Formula & Symmetry & System & Theory & Remark & Result \\
\hline
amorphous Si3N4 with 4.3 NH2 and 4.3 NH per nm² & - & reaction N-[C3H7Cl2Si]* + Ru(EtCp)2 → N-Ru(EtCp)* + [C3H7Cl2Si]EtCp (Ru(EtCp)2 = bis(ethylcyclopentadienyl)ruthenium) at a full inhibitor layer of trichloro(propyl)silane (bound by Si(nPr)Cl3 + H* → SiC3H7Cl2* + HCl; 2.6 per nm²), 1.16 nm² cell, gas at 10 Pa & transition-state theory on optB88-vdW//r2SCAN+rVV10 & not checked against measurements; from a constrained structure, not a true saddle; its edge-sharing tetrahedra may be unusually reactive; one patch of a glass that a learned potential made; the slab has a lower form; with estimated vibrations & log10(k/s⁻¹) from the adsorbed state at 250 °C -46.2 \\
a-InGaZnO4 (low density, 5.53 g/cc) & - & O atom (bonded to 1 Ga and 2 Zn; 3.46 Å from the defect) at interstitial H (charge +1; as a hydroxyl; nearest metals Ga at 2.4 Å, Ga at 2.6 Å, Zn at 2.6 Å, Zn at 2.9 Å and Ga at 3.0 Å) & HSE06 on r2SCAN geometries & such values missed their lab check; a learned potential made the glass & ¹⁷O C_Q 3.52 MHz \\
freestanding (001)-oriented Hf0.5Zr0.5O2 thin film 6 cation layers thick, cut from the ferroelectric orthorhombic Pca2_1 phase & - & polar axis c, Hf and Zr in alternate planes, with 1 × (3 O replaced by 2 N) on each face per 26 Å² cell, faces named by its polarization as cut & r2SCAN+rVV10 & not checked against measurements; the film left that phase as it relaxed, and what it became depends on the search & excess stress per surface in the direction of the 5.04 Å cell edge (positive values tensile) -6.59 N/m; excess stress per surface transverse to the 5.04 Å cell edge (positive values tensile) -2.66 N/m; absolute excess shear stress per surface along the 5.04 Å lattice vector 4.40 N/m \\
gaseous TaBr & - & name: tantalum monobromide & B2GP-PLYP-D3(BJ)//ωB97X-D3(BJ) & not checked against measurements; includes a large, rough spin-orbit shift; a ground state's spin is unsure; spin-contaminated & vertical ionisation energy (VIE) 7.36 eV; adiabatic ionization potential 7.30 eV \\
hydrogenated amorphous silicon carbonitride (SiCN:H) with 21% H (modelled as Si46N32C26H28) & - & one CH4 molecule, at one cell's lowest site, centred 2.3 Å from the nearest atom of the undisturbed glass, closest contact H to H 1.98 Å & r2SCAN on r2SCAN+rVV10 geometries & not checked against measurements; the glass is a bond-switching model; for the intact gas, which may also react with the glass & incorporation energy E_inc (free-gas reference, negative means bound) 0.20 eV \\
unsaturated Si bond (backing atoms Ge, Ge, O) in the vicinity of the boundary between HfO2/SiO2 and Si0.75Ge0.25(001) constrained to the Si in-plane lattice parameter & - & 0.4 Å into the Si0.75Ge0.25 from interface 4, the lower (001) face of Si0.75Ge0.25 against SiO2 & HISS & one site in one model; shallow levels aren't counted & stable defect charge at E_F − E_V = 0, with E_V that of Si0.75Ge0.25 1 e; charge state with the lowest formation energy for E_F at the CBM of Si0.75Ge0.25 -1 e \\
AlN(0001), with NH2 on three in four of the top Al atoms and NH3 on the rest, carrying the product of Mo(CO)6 → Mo(CO)5* + CO & - & reaction Mo(CO)5* + H2 → Mo(CO)4(H2)* + CO, 1.00 nm² cell, gas at 10 Pa & transition-state theory on HSE06-D3(BJ)//r2SCAN+rVV10 & not checked against measurements; a lower path may exist; the ligand could probably leave far faster unaided; the polar slab has an unscreened field; the saddle may be that of another motion & log10(k/s⁻¹) from the adsorbed state at 250 °C 1.5 \\
amorphous HfO2 with 6.7×10¹⁴ OH/cm² & - & reaction OH* + aniline → NHPh* + H2O, 1.19 nm² cell, gas at 10 Pa & transition-state theory on optB88-vdW//r2SCAN+rVV10 & not checked against measurements; one patch of a glass that a learned potential made & Arrhenius activation energy for desorption of the gaseous product at 250 °C 0.58 eV; common logarithm of k_des in s⁻¹ for the volatile product at 250 °C 10.7 \\
SiO2 with an underlying Si3N4 layer & - & Si atom (bonded to 3 O at 1.62 to 1.67 Å and 1 Si at 2.35 Å; 1.4 Å from the defect's centre; 3.1 Å into the amorphous SiO2 from the interface) at an O vacancy (charge 0; 4.0 Å into the amorphous SiO2 from the interface) in a stack & r2SCAN ΔSCF on HSE06 geometries & atoms' shifts narrowly missed their lab check; one small model of the interface; the frozen core made Si's shifts 12% too large in test molecules & change in the same atom's Si 2p binding energy on introducing the defect -0.61 eV \\
diamond cubic silicon & - & interstitial Si (Si_i), charge -1, spin 1/2, about C2v symmetry, nucleus: Si with 4 Si at 2.36 Å, 5.37 Å from the atom with the most spin, mean of 4 alike & hybrid DFT (HSE06) & probably depends on the cell's size; sensitive to the k-mesh; the isotropic part lacks core polarization & eigenvalue of A(²⁹Si) closest to zero -6.52 MHz; middle principal silicon-29 HFC value by magnitude -6.74 MHz; ²⁹Si principal hyperfine coupling constant of largest magnitude -7.22 MHz \\
gas-phase reaction GeCl4 → GeCl3 + Cl & - & - & a collision-limit estimate on ωB97M-V//PBE0-D3(BJ) & not checked against measurements & upper bound on log10(k∞/s⁻¹) at 200 °C -22.7; upper bound on log10(k∞/s⁻¹) at 300 °C -15.7; upper bound on log10(k∞/s⁻¹) at 400 °C -10.7 \\
bare C54-TiSi2(001) & - & Cl atom (bonded to Si, and to Ti of the surface) of intact adsorbed SiMe3Cl, coverage 0.64 per nm² & PBEsol ΔSCF on r2SCAN+rVV10 geometries & its lab check passed, but had no case like this; the thin slab distorts; the surface is metastable, as it has a lower form; at best metastable, as a reacted form is lower & binding energy E_b of the chlorine 2p3/2 level with respect to the Fermi energy after calibration to one experimental line 200.65 eV \\
TiCl4 on SH/H-terminated Ge(100)-(2×1), one of each per dimer, with the SH groups all on one side of the dimer row & - & coverage 0.78 per nm², intact & r2SCAN+rVV10 & - & closest bonding distance of adsorbate Ti to surface S 2.73 Å; largest change in d(Ti–Cl) from the free to the adsorbed molecule 0.060 Å \\
Cu3Sn & No. 194 & - & r2SCAN with spin–orbit coupling & not checked against measurements & electron-phonon coupling constant λ 0.313; λ_tr (∥ a) 0.364; transport electron-phonon coupling constant λ_tr along c 0.305; ω_log 11.2 meV \\
magnesium oxide (MgO) & No. 225 & substitutional Cr impurity at the Mg site (Cr_Mg), in its lowest form at each charge & DD-r2SCAN & the supercell may bias an open shell's anisotropy; not checked against measurements & algebraically smallest eigenvalue of P_ij, the elastic dipole tensor, in the +2 charge state with E_F at the valence-band edge (positive if the crystal expands) 0.6 eV; intermediate principal value of the force dipole tensor (elastic dipole, positive for dilation of the crystal) in the +2 charge state, E_F at the valence band top 0.6 eV; largest principal value of the elastic dipole tensor in charge state +2 with the Fermi level at the VBM (positive for lattice expansion) 1.2 eV \\
gaseous (COF)2 & - & name: oxalyl fluoride & binary-encounter-Bethe (BEB) theory on Hartree-Fock orbitals with an ωB97M-V threshold & not checked against measurements & total electron-impact ionization cross section at 200 eV 6.23 Å²; total electron-impact ionization cross section at 500 eV 4.12 Å²; total electron-impact ionization cross section at 1000 eV 2.63 Å² \\
gas-phase dissociative ionization e⁻ + Fe(chd)(CO)2 → Fe(CO)2 + chd⁺ + 2 e⁻ & - & chd: 1,3-cyclohexadiene & B2GP-PLYP-D3(BJ)//ωB97X-D3(BJ) & not checked against measurements; a ground state's spin is unsure; spin-contaminated & reaction threshold energy from thermochemistry at 0 K 10.50 eV \\
gas-phase reaction SiCl3N(C(CH3)(NCH3))(CH3) → CH3NC(CH3)NCH2 + SiHCl3 & - & - & transition-state theory on PBE0-D3(BJ) with Lindemann falloff & the same calculation in ωB97M-V missed its lab check on main-group rates & log10 of the first-order rate constant in s⁻¹ at 300 °C under 100 Pa of N2 -10.2 \\
indium gallium oxide (amorphous, 1 In per 2 Ga) & - & O atom (neighbours Ga at 2.02 Å (which has 5 O), In at 2.07 Å (5 O), In at 2.11 Å (5 O), Ga at 2.20 Å (5 O); 2.73 Å from the defect) at an O vacancy (charge 0; the missing O was bonded to 2 In and 2 Ga; nearest metals Ga at 1.5 Å, In at 1.9 Å, In at 2.3 Å, Ga at 2.5 Å and Ga at 3.4 Å) & HSE06 on r2SCAN geometries & such values missed their lab check; a learned potential made the glass & ¹⁷O C_Q 2.83 MHz; electric field gradient asymmetry parameter 0.50 \\
a-SiO2 surface, OH coverage 4.1 nm⁻² & - & reaction O-H* + SiHCl3 → O-SiHCl2* + HCl (first ligand exchange), 1.45 nm² cell & rev-vdW-DF2//r2SCAN+rVV10 & not checked against measurements; one patch of a glass that a learned potential made & E_ads before reaction (negative = bound) -0.58 eV; overall reaction energy, from separated reactants to separated products -0.23 eV; reaction energy ΔE, separated reactants → separated products, at the most favorable site found -0.51 eV; reaction energy from separated reactants to adsorbed products, before desorption -0.55 eV; product desorption energy 0.32 eV \\
a-In-Ga-Zn-O (In:Ga:Zn = 10:1:1) containing an O_i defect & - & at a site where it rests at charge 0 as a peroxide ion, with O bonded to Ga at 1.87 Å, In at 2.24 Å, and O bonded to In at 2.21 Å, In at 2.30 Å & HISS & a learned potential made the glass; not checked against measurements, and a related check on crystals missed; one site in one model & (0/2−) thermodynamic transition level below the conduction band edge 0.69 eV; (0/2−) thermodynamic transition level above the valence band edge 2.29 eV \\
nickel monoaluminide (NiAl) & No. 221 & V_Al–B complex, B next to 8 Ni and 6 Al, including the vacancy's formation, B taken from B2H6 with release of H2, removed Al referred to the pure element & PBEsol on rescaled r2SCAN geometries & not checked against measurements & dissolution energy neglecting zero-point vibrations 2.17 eV; zero-point-corrected dissolution energy (zero-point term from r²SCAN) 1.78 eV \\
ZrO2 in the tetragonal P42/nmc structure with La replacing 3.12% of the cations and Cl replacing 1.56% of the anions & - & stress-free, one quasi-random Zr31LaO63Cl cell & r2SCAN+rVV10 & not checked against measurements; the tetragonal cell is distorted, and is tetragonal only on average & mean optical dielectric constant 5.05 \\
gas-phase BClBr2 fragmenting into BClBr and atomic bromine & - & - & CCSD(T)//ωB97X-D3(BJ) & not checked against measurements & bond dissociation energy at 0 K 4.21 eV \\
a Si dangling bond (backed by three Si) near the interface of Al2O3 on Si(001) & - & 0.9 Å into the Si from interface 1, the upper (001) face of Si against Al2O3, total charge +1, reaction: Si-H + H in a bond of the channel → bare Si + H2 & hybrid DFT (HSE06) & one path at one site in one model; an end point may not be fully relaxed; the path dips below its end; this method missed its lab check & relative energy of the final state (zero = isolated neutral dangling bond + H2 gas + hole at E_V of Si) 0.30 eV \\
gas-phase dissociation IrCp(CO)(py) → IrCp(py) + CO & - & py: pyridine & PBE0-D3(BJ)//ωB97X-D3(BJ) & not checked against measurements & bond dissociation energy at 0 K 1.36 eV \\
HCOOH on the rutile SnO2 (110) surface, bare & - & coverage 0.78 per nm², intact & ωB97M-V//r2SCAN+rVV10 & depends on the slab's thickness; at best metastable, as a reacted form is lower in r2SCAN+rVV10 & E_slab+ads − E_slab − E_ads,free -1.53 eV \\
reaction Ir(MeCp)(cod)(g) + 75/2 H2O2(g) → Ir(s) + 14 CO2(g) + 47 H2O(g) & - & cod: 1,5-cyclooctadiene & ωB97M(2) with measured sublimation enthalpies & the same calculation in ωB97M-V missed its lab check & ΔH_rxn(298 K) -123.40 eV \\
2-atom platinum cluster supported on monolayer SnS2 in the 1T phase & - & lowest form found, including any reaction with the surface & DFT (PBEsol) & the same calculation in r2SCAN+rVV10 missed its lab check; it reacts with the surface, and a lower structure may well be missing & average adatom–adatom binding energy per atom of the cluster, isolated-adatom reference (positive = attractive) 0.25 eV; energy per metal atom referenced to the bulk phase of the metal 0.57 eV \\
reaction Ru(OH)* + H* → Ru* + H2O* on Ru(0001) & - & - & harmonic transition-state theory on optB88-vdW//rev-vdW-DF2 & the same calculation in rev-vdW-DF2 missed its lab check on barriers; the saddle is only one stage's, and another may be higher; DFT didn't follow the whole path & 200 °C forward rate constant per site at unit coverages, log10(k/s⁻¹) -3.5; 300 °C forward rate constant per site at unit coverages, log10(k/s⁻¹) -0.6; 400 °C forward rate constant per site at unit coverages, log10(k/s⁻¹) 1.5; log10 of the backward rate constant in site⁻¹ s⁻¹ at 300 °C and unit coverages 7.6 \\
Si4O5N2/Si(001) interface & - & N atom (bonded to 3 Si at 1.73 to 1.77 Å; 4.1 Å into the amorphous Si4O5N2 from the interface) in a stack & hybrid DFT (HSE06) & one small model of the interface & net charge on N from ground-state IAO population analysis -1.14 e \\
fcc aluminum & - & substitutional In (In_Al) & DFT (PBEsol) & this method missed its lab check & ΔE_f at a hydrostatic volume change ΔV/V_0 = -1.5% 74 meV; ΔE_f at a hydrostatic volume change ΔV/V_0 = +1.5% -71 meV; change in defect formation energy at -2% biaxial strain in the (111) plane 112 meV; change in defect formation energy at +2% biaxial strain in the (111) plane -105 meV; change in defect formation energy at -1% strain under uniaxial stress along [100] 16 meV; change in defect formation energy at +1% strain under uniaxial stress along [100] -13 meV \\